r2SCAN+rVV10//rev-vdW-DF2 gives atomic Al adsorbed on Mo(321) (remark: the same calculation in rev-vdW-DF2 missed its lab check) a ΔE_form vs. Al(s) of -1.30 eV.
PBEsol + Landauer transport gives Zn on the Al site at the (101)[010] symmetric tilt grain boundary of θ-CuAl₂ (1.08 solute atoms/nm²) (remark: the same calculation in r2SCAN missed its lab check on pure metals' clean boundaries; a lower structure of the clean boundary exists; may not be converged) a ΔγGB (specific resistance change from the clean GB) of -0.018 fΩ m², a Sharvin-corrected specific resistance of 0.620 fΩ m², a mean electron reflectance of 38.5 % and a Landauer conductance per unit area of 0.6217 ×10¹⁵ S/m².
r2SCAN+rVV10//rev-vdW-DF2 predicts that the bond scission of adsorbed HCOOH that gives CHOH* and O* on rhodium (211) (remark: not checked against measurements; the slab's lower magnetic state isn't used) has a ΔE of reaction with adsorbates at infinite separation of -0.15 eV.
B3LYP-D4/C-PCM predicts that the first transition state in the aqueous cleavage of the Si-Si bond of SiH(SiH3)F-SiH3 (a cluster model of silicon) by OH⁻ (3 further explicit waters, etchant at 1 mol/L, associative path; at this point: Si-O forms and 2 H transfers) has a length of the Si–Si bond to the leaving group of 2.346 angstrom, an imaginary frequency magnitude of 653 cm⁻¹, a forming Si–O bond distance of 2.500 angstrom and an angle between the forming bond and the leaving-group bond of 79 °.
transition-state theory on HSE06-D3(BJ)//r2SCAN+rVV10 gives tetrakis(dimethylamido)hafnium adsorbed on a full inhibitor layer of 1,3-diisopropylimidazol-2-ylidene (bound by IiPr + H* → C9H17N2*; 0.7 per nm²) on amorphous SiO2 with 4.1 OH per nm² (1.45 nm² cell) (remark: not checked against measurements; one patch of a glass that a learned potential made; the slab has a lower form; with estimated vibrations) an Arrhenius desorption activation energy of the intact molecule at 250 °C of 1.29 eV, a log10 of the rate coefficient for molecular desorption in s⁻¹ at 150 °C of 6.9, a log10 of the rate coefficient for molecular desorption in s⁻¹ at 250 °C of 9.9 and a log10 of the rate coefficient for molecular desorption in s⁻¹ at 350 °C of 11.9.
r2SCAN+rVV10 + transition-state theory with a kT/h prefactor predicts that a regular As-As bond near the Al₂O₃/As-terminated GaAs(001) interface (1.0 Å into the GaAs from interface 1, the upper As-terminated (001) face of GaAs against Al2O3, total charge 0, reaction: As-As + H2 → As-H + H-As) (remark: one path at one site in one model; not checked against measurements) has a log₁₀ of the forward reaction rate (s⁻¹) including zero-point energy at 125 °C of -3.9, a log₁₀ of the forward reaction rate (s⁻¹) including zero-point energy at 400 °C of 3.2, a decadic logarithm of the ZPVE-corrected rate constant of the reverse reaction in s⁻¹ at 125 °C of 1.8 and a decadic logarithm of the ZPVE-corrected rate constant of the reverse reaction in s⁻¹ at 400 °C of 6.6.
rev-vdW-DF2//r2SCAN+rVV10 predicts that the reaction Zr(HCOO)* + HCOOH(g) → Zr(HCOO)2* + H* (on O) at a top Zr atom (originally bonded to 6 O) on pristine monoclinic ZrO₂(1̄11) (1.33 nm^2 surface supercell) (remark: not checked against measurements; a state may be metastable) has a ΔE of ligand uptake of -1.66 eV.
r2SCAN predicts that an ordered alloy formed by replacing 1 out of every 16 Si atoms with Mg in Si (space group Fd3̄m, no. 227) (charge-neutral Si₁₅Mg cell with F4̄3m symmetry, under [111] uniaxial tensile stress, remaining stresses zero) has an interatomic distance for the most elongated Si–Si neighbor pair under 0% tensile strain of 2.383 angstrom, an interatomic distance for the most elongated Si–Si neighbor pair under 1% tensile strain of 2.397 angstrom, an interatomic distance for the most elongated Si–Si neighbor pair under 2.5% tensile strain of 2.420 angstrom, an interatomic distance for the most elongated Si–Si neighbor pair under 5% tensile strain of 2.461 angstrom, an interatomic distance for the most elongated Si–Si neighbor pair under 7.5% tensile strain of 2.513 angstrom and an interatomic distance for the most elongated Si–Si neighbor pair under 10% tensile strain of 2.576 angstrom.
r2SCAN+rVV10 gives the etch step *RuO2F + *F → RuO2F2(g) (the Ru is an adatom, and takes F from the terrace) on Ru(0001) with its terrace covered by 1.0 F per nm² (1.01 nm^2 surface supercell) (remark: not checked against measurements; a higher saddle may lie on the way; a structure isn't fully relaxed) a reverse activation barrier relative to the adsorbed products of 0.14 eV.
ωB97M-V//ωB97X-D3(BJ) predicts that the gas-phase dissociative electron attachment e⁻ + 4-ClC6H4NH2 → C6H6N⁻ (SMILES Nc1cc[c]cc1) + Cl (parent molecule: 4-chloroaniline) (remark: not checked against measurements) has a 0 K thermochemical threshold energy of 3.22 eV.
scalar-relativistic LDA gives the N–Xe pair (neutral atoms, isolated) (classical trajectories on the repulsive branch of the lowest potential curve found, at the stated c.m. energy) (remark: not checked against measurements) a σm at 100 eV of 3.16 Å², a σm at 300 eV of 1.83 Å², a σm at 1000 eV of 0.868 Å² and a σm at 3000 eV of 0.386 Å².
r2SCAN predicts that an O atom (bonded to 2 In and 2 Ga; 3.89 Å from the defect) at an O vacancy holding one H (charge +1; as H on metal; the missing O was bonded to 2 In, 1 Ga and 1 Zn; nearest metals Ga at 1.7 Å, Zn at 2.0 Å, In at 2.6 Å, In at 2.9 Å and Ga at 3.2 Å) in InGaZnO₄ in a low-density amorphous state at 5.53 g/cm³ (remark: not checked against measurements; a learned potential made the glass; without the cell's charged background, about 0.2 eV higher per unit of positive charge; with the core hole its sign may differ) has an initial-state O 1s core-level shift (CLS) from the mean O binding energy in the defect-free film of 0.21 eV and an initial-state O 1s core-level binding energy shift relative to the same atom in the defect-free structure of 0.14 eV.
r2SCAN+rVV10 gives the etch step *WO2 + *O → WO3(g) (the W is an adatom, and takes O from the terrace) on W(110) with 0.9 O per nm² on its terrace (1.13 nm² cell) a ZPE correction to the activation energy of -0.03 eV and a ZPE correction to the reaction energy with products fully separated of -0.03 eV.
r2SCAN+rVV10 predicts that a substrate-free HfO₂ film 8 cation layers thick, cut parallel to the (100) plane of the tetragonal P42/nmc crystal (pristine surface, indexed using lattice parameters 3.6, 3.6 and 5.2 Å) (remark: not checked against measurements; the film left that phase as it relaxed, and what it became depends on the search) has a surface excess stress per side of the slab, parallel to the 5.16 Å cell axis (negative if compressive) of -7.76 N/m, an excess in-plane normal force per unit width per face perpendicular to the 5.16 Å cell edge (positive in tension) of 10.72 N/m and an excess shear stress per face along the 5.16 Å cell edge (absolute value) of 0.04 N/m.
CCSD(T)//ωB97X-D3(BJ) predicts that the gas-phase dissociation AsMe2(NHMe) → AsMe(NHMe) + CH3 (remark: not checked against measurements) has an energy required to break the bond at T = 0 K of 2.62 eV.
r2SCAN+rVV10 predicts that the etch step Br2(g) → Br (on 1 Al) + Br (on 1 O) (Br2 breaking its Br-Br bond) on pristine α-Al₂O₃(0001) (supercell cross-section 1.37 nm²) (remark: not checked against measurements) has an intrinsic activation barrier (referenced to the adsorbed reactants) of 0.42 eV, a transition state energy ETS referenced to the free reactants of -0.36 eV and a reverse barrier (from the adsorbed state) of 0.41 eV.